Ta3MoWC5 [No. 44]
functional: DFT-PBE
average nearest-neighbor distance around W (CN = 6): 2.213 Å

WIrO4 [P21/c]
functional: DFT-PBEsol
average nearest-neighbor distance around W (CN = 6): 1.966 Å

NbMoW2Se8 [No. 25]
functional: r2SCAN+D3(BJ)
average nearest-neighbor distance around W (CN = 6): 2.536 Å

HfMoWTiO8 [Pm]
functional: DFT-PBEsol
average nearest-neighbor distance around W (CN = 6): 2.001 Å
average nearest-neighbor distance around Mo (CN = 6): 2.031 Å